Calculated properties

PBEsol run on Al2 Ga2 N3 Sb1 (#5) finished: volume = 14 Å³ per atom
r2SCAN run on Ge1 Pt1 Ti1 (#186) finished: volume = 16 Å³ per atom
r2SCAN run on Br1 Cl4 I1 Rb2 Se1 (#107) finished: mean electronic relative permittivity = 3.837, long-wavelength refractive index (mean over directions) = 1.959, birefringence (extraordinary less ordinary index) = 0.226
r2SCAN+D3(BJ)-ATM run on Cd1 Mg1 Pd2 (#225), on the lattice of MgPd2Cu finished: density of states within about 0.2 eV of the Fermi level = 0.356 states/eV per atom, mean Fermi velocity = 8.650 10⁵ m/s, Drude plasma energy (mean over directions) = 7.828 eV, resistivity times mean free path, ρλ (mean over directions) = 8.221 10⁻¹⁶ Ω m²
PBEsol run on La2Zn2AlGa (Cm) finished: volume = 22 Å³ per atom
PBEsol run on MoPt (P21/m) finished: volume = 15 Å³ per atom
PBEsol run on Ge1 Mg3 Se4 (#121) finished: lowest optical phonon at the zone centre (negative if imaginary) = 53.94 cm⁻¹, mean electronic relative permittivity = 6.266, long-wavelength refractive index (mean over directions) = 2.503, birefringence (extraordinary less ordinary index) = -0.070
HISS run on Sn1 Ti2 (#139) finished: calculated band gap = 0.0 eV
PBEsol+D3 run on F3 H2 P1 (#63) (remark: without LO-TO splitting) finished: top optical phonon = 2542 cm⁻¹
PET-MAD-S 1.6 (machine-learned potential) run on Te4 W3 (#176) finished: lowest optical phonon at the zone centre (negative if imaginary) = 51.18 cm⁻¹
PBEsol run on As4 Ga5 Sb1 (#8) finished: volume = 24 Å³ per atom
SevenNet-l3i5 (machine-learned potential) run on Al1 Li1 S4 Sn1 (#82) finished: volume = 24 Å³ per atom